First-principles data

formula	symmetry	theory	absorption cross section per unit volume of a small sphere in water from 400 to 700 nm [μm²/μm³]	absorption cross section per unit volume of a small sphere in water from 700 to 1350 nm [μm²/μm³]
PtSn2	P21/c	r2SCAN meta-GGA	13	5.7
Sr₂Ag₆Zn	P-3m1	r2SCAN meta-GGA	31	3.3
SrAgAu₂Ga	I-4m2	r2SCAN meta-GGA	30	4.8
Y₂Pd₂Pt₄Si	I4/mmm	r2SCAN meta-GGA	17	6.0
Ti₃Fe₄Al	P4/mmm	r2SCAN meta-GGA	7.0	2.4
TaAgAu₂	P4/mmm	r2SCAN meta-GGA	23	4.3
Ta3PtN	P21/m	r2SCAN meta-GGA	11	4.7
Mg₃Ga₂Sn	P4/mmm	r2SCAN meta-GGA	10	1.7